Computed values

Within LAK on r2SCAN geometries, an O atom (neighbours Ga at 1.88 Å (which has 4 O), Zn at 1.92 Å (4 O), Ga at 1.94 Å (4 O), Ga at 2.34 Å (5 O); 2.44 Å from the defect) at an O vacancy holding two H (charge +1; as two H on metals; the missing O was bonded to 2 In and 2 Zn; nearest metals In at 2.0 Å, In at 2.2 Å, Zn at 2.2 Å, Zn at 2.3 Å and Ga at 3.4 Å) in a-InGaZnO4 at a low density of 5.24 g/cm³ (remark: a learned potential made the glass; this form is never the stable one in HSE06) is found to have an integrated s spin density within the atom's PAW sphere of 0.003 electrons and a spin-up minus spin-down p occupancy of the atom's PAW sphere of 0.081 electrons.